Simulation summary

- free-standing Hf0.5Zr0.5O2 slab (parent phase: polar orthorhombic Pca21, orientation: (001), cation layers: 2), polar c axis, layer-by-layer Hf/Zr ordering, coverage of 2 H2O on each face with 1 H⁺ relocated from the positive to the negative face, both per 26 Å²: r2SCAN+rVV10 (remark: not checked against measurements) separation of cation layers 1 and 2 (layer 1 at the face with positive polarization charge) 2.513 Å
- m-HfO2 (100) slab in vacuum (P21/c, 8 cation layers), nothing adsorbed on either face: r2SCAN+rVV10 (remark: not checked against measurements) cation interlayer distance d_1,2, counted from the surface and averaged over the two sides of the slab 2.190 Å, cation interlayer distance d_2,3, counted from the surface and averaged over the two sides of the slab 2.786 Å, cation interlayer distance d_3,4, counted from the surface and averaged over the two sides of the slab 2.236 Å, cation interlayer distance d_4,5, counted from the surface and averaged over the two sides of the slab 2.783 Å
- a free-standing (010) film of 6 cation layers cut from polar orthorhombic (Pca21) ZrO2, polar axis c, at +3% biaxial strain, bare: r2SCAN+rVV10 (remark: not checked against measurements; it may have no barrier to the lower form; only metastable) cation interlayer distance d_1,2, counted from the surface and averaged over the two sides of the slab 2.193 Å, cation interlayer distance d_2,3, counted from the surface and averaged over the two sides of the slab 2.663 Å, cation interlayer distance d_3,4, counted from the surface and averaged over the two sides of the slab 2.267 Å
- a free-standing (001) film of 2 cation layers cut from brookite (Pbca) TiO2, indexed on a 9.2 × 5.4 × 5.1 Å cell, bare: r2SCAN+rVV10 (remark: not checked against measurements; the film left that phase as it relaxed, and what it became depends on the search) cation interlayer distance d_1,2, counted from the surface and averaged over the two sides of the slab 3.146 Å
- free-standing (10-11) film of 6 cation layers cut from hexagonal (P-3m1) La2O3, indices based on a 3.9 × 3.9 × 6.1 Å unit cell, bare surfaces: r2SCAN+rVV10 (remark: not checked against measurements) cation interlayer distance d_1,2, counted from the surface and averaged over the two sides of the slab 3.000 Å, cation interlayer distance d_2,3, counted from the surface and averaged over the two sides of the slab 2.939 Å, cation interlayer distance d_3,4, counted from the surface and averaged over the two sides of the slab 2.921 Å
- a free-standing (110) film of 10 cation layers cut from rock salt (Fm-3m) MgO, 2×2 cell, with 1 × (3 O replaced by 2 N) on each face per 50 Å² cell: r2SCAN+rVV10 (remark: not checked against measurements) cation interlayer distance d_1,2, counted from the surface and averaged over the two sides of the slab 1.436 Å, cation interlayer distance d_2,3, counted from the surface and averaged over the two sides of the slab 1.444 Å, cation interlayer distance d_3,4, counted from the surface and averaged over the two sides of the slab 1.502 Å, cation interlayer distance d_4,5, counted from the surface and averaged over the two sides of the slab 1.470 Å, cation interlayer distance d_5,6, counted from the surface and averaged over the two sides of the slab 1.489 Å
- freestanding corundum-type Al2O3 (α phase, R-3c) nanosheet with (10-10) faces and a thickness of 12 cation layers, orientation given for a 4.8 × 4.8 × 13.0 Å bulk cell, top and bottom each with 3 × (O exchanged for 2 F) per 62 Å²: r2SCAN+rVV10 (remark: not checked against measurements) cation interlayer distance d_1,2, counted from the surface and averaged over the two sides of the slab 1.368 Å, cation interlayer distance d_2,3, counted from the surface and averaged over the two sides of the slab 1.394 Å, cation interlayer distance d_3,4, counted from the surface and averaged over the two sides of the slab 1.357 Å, cation interlayer distance d_4,5, counted from the surface and averaged over the two sides of the slab 1.377 Å, cation interlayer distance d_5,6, counted from the surface and averaged over the two sides of the slab 1.368 Å, cation interlayer distance d_6,7, counted from the surface and averaged over the two sides of the slab 1.374 Å
- freestanding (001)-oriented rutile SnO2 (P42/mnm) film 5 cation layers thick, nothing adsorbed on either face: r2SCAN+rVV10 (remark: not checked against measurements) cation interlayer distance d_1,2, counted from the surface and averaged over the two sides of the slab 1.361 Å, cation interlayer distance d_2,3, counted from the surface and averaged over the two sides of the slab 1.691 Å
- (11-20) slab in vacuum with 11 cation layers cleaved from bulk wurtzite GaN (space group P6_3mc), nothing adsorbed on either face: r2SCAN+rVV10 (remark: not checked against measurements) cation interlayer distance d_1,2, counted from the surface and averaged over the two sides of the slab 1.336 Å, cation interlayer distance d_2,3, counted from the surface and averaged over the two sides of the slab 1.657 Å, cation interlayer distance d_3,4, counted from the surface and averaged over the two sides of the slab 1.572 Å, cation interlayer distance d_4,5, counted from the surface and averaged over the two sides of the slab 1.597 Å, cation interlayer distance d_5,6, counted from the surface and averaged over the two sides of the slab 1.590 Å
- a free-standing (11-20) film of 10 cation layers cut from wurtzite (P63mc) ZnO, with 1 × (O added as a peroxide) on each face per 29 Å² cell: r2SCAN+rVV10 (remark: not checked against measurements) cation interlayer distance d_1,2, counted from the surface and averaged over the two sides of the slab 1.582 Å, cation interlayer distance d_2,3, counted from the surface and averaged over the two sides of the slab 1.639 Å, cation interlayer distance d_3,4, counted from the surface and averaged over the two sides of the slab 1.598 Å, cation interlayer distance d_4,5, counted from the surface and averaged over the two sides of the slab 1.624 Å, cation interlayer distance d_5,6, counted from the surface and averaged over the two sides of the slab 1.604 Å